Calculated properties

- alumotantite (aluminum orthotantalate): MPB, on r²SCAN with the gap of HSE06 short-wavelength limit of anomalous group-velocity dispersion in a waveguide 616 nm
- In2ZnAg2S5 [C222_1], gap: own: MPB, on r²SCAN short-wavelength limit of anomalous group-velocity dispersion in a waveguide 1468 nm